monoclinic hafnia, interstitial H atom neighboring an interstitial H atom, spin magnetic moments of 1 and 0 μB in charge states +1 and 0, respectively, metastable in charge state 0
functional: DD-r²SCAN
remark: one charge is never the lowest (negative U); a lower electronic state was found; such values missed their lab check
vertical optical ionization energy, electron to the conduction band, initial charge state 0: 1.39 eV

adsorbate-free m-ZrO$_2$(001), etch step *Zr + *OH + HF(g) → *Zr-F + H2O(g) (HF turning OH into H2O; once the site has reacted with 1 HF), lateral cell area of 1.07 nm²
functional: ωB97M-V//r²SCAN+rVV10
remark: not checked against measurements; a barrierless path may exist; a lower path may exist; the surface is metastable, as it has a lower form
activation energy from the adsorbed state: 0.70 eV
energy of the TS referenced to the separated reactants: -0.14 eV
reverse barrier from the adsorbed products: 0.88 eV

gas-phase reaction BCl2(NHMe) → BCl2 + NHMe
functional: a collision-limit estimate on r²SCAN-D4//PBE0-D3(BJ)
remark: not checked against measurements
maximum possible log10 k∞ at 200 °C, k∞ in s⁻¹: -36.9
maximum possible log10 k∞ at 300 °C, k∞ in s⁻¹: -27.1
maximum possible log10 k∞ at 400 °C, k∞ in s⁻¹: -20.2

BOC(CH$_3$)(CHC(CH$_3$)(O)) surface species on Ru(10$\bar{1}$5)
functional: rev-vdW-DF2
net Bader charge of the adsorbate: -0.44 e
adsorbate-induced work function change, one adsorbate per 1.35 nm²: -0.38 eV
highest harmonic vibrational frequency of the adsorbate: 3066 cm-1

a-InGaZnO$_4$ (low density, 4.75 g/cc), O atom (neighbours Ga at 1.82 Å (which has 4 O), Zn at 1.95 Å (4 O), In at 2.08 Å (5 O)), melt-quench model no. 4, without defects
functional: r²SCAN ΔSCF
remark: not checked against measurements; a learned potential made the glass
O 1s core-level shift (CLS) from the mean O binding energy in the pristine film: 0.16 eV

a-TiO$_2$ slab with 4.1 surface OH per nm², tetrakis(dimethylamido)hafnium adsorbed on a full inhibitor layer of pyridine (bound by pyridine + H* → C5H6N*; 1.4 per nm²), less one molecule per cell,, lateral cell area: 1.46 nm²
functional: transition-state theory on rev-vdW-DF2//r²SCAN+rVV10
remark: not checked against measurements; one patch of a glass that a learned potential made; with estimated vibrations
molecular desorption activation energy from the local Arrhenius slope at 250 °C: 1.71 eV
log10 of the first-order rate constant for molecular desorption in s⁻¹ at 150 °C: 2.6
log10 of the first-order rate constant for molecular desorption in s⁻¹ at 250 °C: 6.5
log10 of the first-order rate constant for molecular desorption in s⁻¹ at 350 °C: 9.1

amorphous Ga$_2$O$_3$, O atom (neighbours Ga at 1.88 Å (which has 5 O), Ga at 1.91 Å (5 O), Ga at 1.99 Å (5 O)), melt-quench model no. 1, without defects
functional: r²SCAN ΔSCF
remark: not checked against measurements; a learned potential made the glass
O 1s core-level shift (CLS) from the mean O binding energy in the pristine film: -0.89 eV

model SiOCH: methylated a-SiO$_2$, 2.8 Si-CH$_3$ nm⁻², 1.4 OH nm⁻², reaction [C4H9O3P]H* + Hf(NMe2)4 → [C4H9O3P]Hf(NMe2)3* + HNMe2 (Hf(NMe2)4 = tetrakis(dimethylamido)hafnium) at a full inhibitor layer of butylphosphonic acid (bound by BuPO3H2 + OH* → PC4H10O3* + H2O; 0.7 per nm²), lateral cell area: 1.45 nm²
functional: rev-vdW-DF2//r²SCAN+rVV10
remark: not checked against measurements; one patch of a glass that a learned potential made; the slab may have a lower form
E(adsorbed products) − E(separated reactants): -2.36 eV
ΔE, separated reactants → separated products: -1.61 eV